Computed values

Sr2AgGa (P4/mmm); AM05 (remark: doubtful); mean Fermi velocity: 4.076 10⁵ m/s
Sr2HfS4 (#55); vdW-DF3-opt2; computed widest gap near the Fermi level: 1.385 eV; computed gap between filled and empty levels: 1.385 eV
CdIn4As4Se (#160), Ge dopant on an As site (site 1 of 4), 1 in 16; HSE06 hybrid DFT (remark: doubtful: it includes the strain energy of another functional's geometry); substitution energy: 1.75 eV
Ga3AlAs4 (#156), N dopant on an As site (site 6 of 8), 1 in 24; PET-OMAD-S+D3(BJ) (machine-learned potential); substitution energy: 0.12 eV
BiSb3Se4Te2 (#8), two-dimensional (2D) nanosheet, 2 layers; HSE06@PBE; computed band gap: 1.07 eV
anatase titanium(IV) oxide(110), 4.0 Å film; DFT (PBEsol); computed band gap: 1.88 eV; vs measured: bulk TiO2 (anatase, I41/amd): band gap 3.2 eV (bulk)
Lu4Te3O4 (#12); r2SCAN meta-GGA (remark: doubtful: the k-mesh, or the interpolation on it, may be too coarse); onset of strong absorption (10 per μm): 0.864 eV; reflectance at 589 nm: 12.88 %; refractive index at 589 nm: 2.059; extinction coefficient at 589 nm: 0.310
AgCdGaTe2Se (#9); DFT-LDA (remark: doubtful: it includes the strain energy of another functional's geometry); energy of mixing from AgCdGaTe3 and AgCdGaSe3 in the Cc structure: -2.476 meV/atom
BaInCrF6 (P3m1), neutral In-on-Ba antisite, 54-atom cell; r2SCAN meta-GGA; mean outward shift of the defect site's first shell of neighbours: 0.126 Å; largest shift of a host atom: 0.305 Å
YCo2Zn10 (#12), neutral Zn on the Co site, 26-atom cell, from the pure elements; r2SCAN meta-GGA; defect formation energy: 0.00 eV
Sr5N2S2 (C2/m), (100) surface, 11.3 Å film; r2SCAN meta-GGA; computed band gap: 1.26 eV
Sc2BiS (#166); optB88-vdW; density of states within about 0.4 eV of the Fermi level: 0.546 states/eV per atom